Simulation summary

Ga2SeSi (I-42d, #122), (110)-oriented surface, 10.0 Å thick film / PBEsol / ionization potential 4.98 eV
Mo3Nb (Fm-3m, #225) / PBEsol (remark: without LO-TO splitting) / maximum zone-center phonon frequency (no LO-TO splitting) 249 cm^-1
Fe4MnNi5 (P4/m, #83), (110)-oriented surface, 3.9 Å thick film / r2SCAN / magnetic moment 1.99 μB/atom
CeH2P2O6 (P-3m1) / r2SCAN+D3(BJ) / formation energy -2.27 eV atom⁻¹
VTi3C3N (R3m), (11-20) surface, 6.0 Å film / PBEsol / surface formation energy 3.58 J/m^2
GeNi2Zn2 (P-3m1, #164), (10-10)-oriented surface, 6.8 Å thick film / r2SCAN+rVV10 (remark: doubtful: it includes the strain energy of another functional's geometry) / surface formation energy 1.97 J/m^2
BiHf2Pd9 (P4/mmm, #123), V_Pd⁰ center (site 3 of 4), 24-atom supercell / r2SCAN / average outward breathing displacement of the defect's nearest neighbours -0.036 Å / largest displacement of a host atom 0.068 Å
AgCNO (R-3, #148), V_C⁰ center, 24-atom supercell / vdW-DF-cx / total spin moment per cell 2 μB / largest local magnetic moment (spin contribution) 0.928 μB
ilmenite-type zinc metasilicate (R-3, #148), W_Si center, site fraction 1/8 / HSE06 (remark: doubtful: it includes the strain energy of another functional's geometry) / substitution energy E_sub 4.79 eV
Zn4SnGeO8 (C2/m), neutral Ge-on-Zn antisite (4-fold site), 28-atom cell, from the pure elements / r2SCAN+rVV10 (remark: doubtful: it includes the strain energy of another functional's geometry) / formation energy 2.62 eV
AgAlMg2S4 (I-42m, #121) / PBEsol / formation energy -1.10 eV atom⁻¹
C6NbTa2V3 (P4mm, #99), v_V⁰ center (site 3 of 3), 48-atom simulation cell, with respect to the elemental phases / r2SCAN+D3(BJ) / formation energy 4.61 eV
TiZnZr4 (Cmmm, #65), V_Zr⁰ center (site 1 of 2), 36-atom supercell / r2SCAN / density of electronic states g(E) within roughly 0.4 eV on either side of the Fermi level 1.232 states/eV per atom
Mo2S3Te3W (Cm, #8) / LDA (remark: doubtful: it includes the strain energy of another functional's geometry) / formation energy -0.60 eV atom⁻¹
PdWP2 (P63/mmc), (11-20) surface, 8.5 Å film / r2SCAN+SOC / WF 4.81 eV
beta-molybdenum digermanide (I4/mmm, #139), Au_Mo center, site fraction 1/16 / SOGGA / density of electronic states g(E) within roughly 0.4 eV on either side of the Fermi level 0.247 states/eV per atom
I4LiSc (C2/m, #12), 2D form, 4-layer stack / r2SCAN+D3(BJ) / ionization potential 6.40 eV
In3S4 (I41/amd, #141), Pt_In center (4-fold site), site fraction 1/12 / r2SCAN / unit-cell edge length a 7.710 Å / cell length c 10.86 Å / average nearest-neighbor distance at the 4-coordinate dopant site 2.399 Å / atomic volume change ΔΩ/Ω0 -4.233 %
AlO4W (C2/m, #12), (110)-oriented surface, 14.5 Å thick film / HSE06 / calculated band gap 2.00 eV
SrZn3 (Pmmn), (100) surface, 10.7 Å film / HSE06 (remark: doubtful: it includes the strain energy of another functional's geometry) / surface formation energy 0.79 J/m^2
ordered In0.8Ga0.2N (R3m, #160), F_i⁰ center, 30-atom simulation cell, with respect to the elemental phases / rVV10 (remark: doubtful: it includes the strain energy of another functional's geometry) / formation energy -0.87 eV
InCoTiS3 (P21/m) / HSE06 (remark: doubtful: the average over energy may be far from the value at the Fermi level itself, and can even change the other way) / density of electronic states g(E) within roughly 0.4 eV on either side of the Fermi level 0.058 states/eV per atom / spin polarization near the Fermi level -82.89 %
Ni3Cu (C2/m), (010) surface, 7.4 Å film / HISS (remark: doubtful) / WF 4.23 eV
ScAsTe (P4/nmm), (100) surface, 3.9 Å film / HSE12s+SOC / calculated band gap 0.61 eV